rutile TiO2 with 1 Ga for Ti and 1 V for Ti in 16 formula units, lowest arrangement found, stress-free, space group Cm, the ideal rutile cell's axes a ≤ b, single domain at 0 K and fixed strain | PBEsol (remark: the same calculation in r2SCAN+rVV10 missed its lab check; the cell is polar, so this may be a frozen ferroelectric's response; undoped rutile TiO2 comes out much too soft) | static relative permittivity ε_r (lowest principal value): 169 | middle principal value of the diagonalised static permittivity tensor: 278 | maximum principal static relative permittivity: 285
TiO2 (anatase, 8 f.u.) with Ti partially replaced by 2 La and 1 W, lowest arrangement found, stress-free, space group P1, the ideal anatase cell's axes a ≤ b, single domain at 0 K and fixed strain | r2SCAN+rVV10 with PBEsol's Born charges and ε∞ (remark: this method missed its lab check; the anatase cell is probably only metastable; the anatase cell is partly reconstructed; another form of the cell is lower in this method) | static relative permittivity ε_r (lowest principal value): 13.9 | middle principal value of the diagonalised static permittivity tensor: 17.8 | maximum principal static relative permittivity: 24.7
perovskite CaTiO3 with 1 In for Ti and 1 F for O in 8 formula units, lowest arrangement found, stress-free, space group P1, pseudocubic axes a ≤ b ≤ c, single domain at 0 K and fixed strain | PBEsol (remark: the same calculation in r2SCAN+rVV10 missed its lab check; functionals disagree on how polar it is; the cell is polar, so this may be a frozen ferroelectric's response; r2SCAN+rVV10 overestimates undoped CaTiO3's permittivity) | static relative permittivity ε_r (lowest principal value): 68.3 | middle principal value of the diagonalised static permittivity tensor: 114 | maximum principal static relative permittivity: 147
rutile TiO2 with 2 Mg for Ti and 4 Sb for Ti in 12 formula units, lowest arrangement found, stress-free, space group Pmmn, the ideal rutile cell's axes a ≤ b, single domain at 0 K and fixed strain | r2SCAN+rVV10 with PBEsol's Born charges and ε∞ (remark: this method missed its lab check; undoped rutile TiO2 comes out much too soft) | static relative permittivity ε_r (lowest principal value): 21.2 | middle principal value of the diagonalised static permittivity tensor: 31.5 | maximum principal static relative permittivity: 34.2
perovskite BaTiO3 with 1 Nd for Ba and 1 Al for Ti in 8 formula units, one quasi-random cell, stress-free, space group R3m, pseudocubic axes a ≤ b ≤ c, single domain at 0 K and fixed strain | r2SCAN+rVV10 with PBEsol's Born charges and ε∞ (remark: this method missed its lab check; the cell is polar, so this may be a frozen ferroelectric's response) | static relative permittivity ε_r (lowest principal value): 50.9 | middle principal value of the diagonalised static permittivity tensor: 107 | maximum principal static relative permittivity: 107
BaTiO3 (perovskite, 8 f.u. cell, 4 La in place of Ba, 4 Sc in place of Ti), one quasi-random cell, stress-free, space group Cc, pseudocubic axes a ≤ b ≤ c, single domain at 0 K and fixed strain | LDA (remark: the same calculation in r2SCAN+rVV10 missed its lab check; the cell is polar, so this may be a frozen ferroelectric's response) | static relative permittivity ε_r (lowest principal value): 48.0 | middle principal value of the diagonalised static permittivity tensor: 54.0 | maximum principal static relative permittivity: 60.2
perovskite CaTiO3:(Bi,K) with 1 Bi and 1 K on the Ca sublattice, 8 formula units, lowest arrangement found, stress-free, space group Pm, pseudocubic axes a ≤ b ≤ c, single domain at 0 K and fixed strain | PBEsol (remark: the same calculation in r2SCAN+rVV10 missed its lab check; the perovskite cell's tilts and polarity may come from its cation order; a very soft mode makes the permittivity uncertain along one axis; functionals disagree over twofold along one direction; functionals give different space groups; the cell is polar, so this may be a frozen ferroelectric's response; r2SCAN+rVV10 overestimates undoped CaTiO3's permittivity) | static relative permittivity ε_r (lowest principal value): 29.2 | middle principal value of the diagonalised static permittivity tensor: 144 | maximum principal static relative permittivity: 179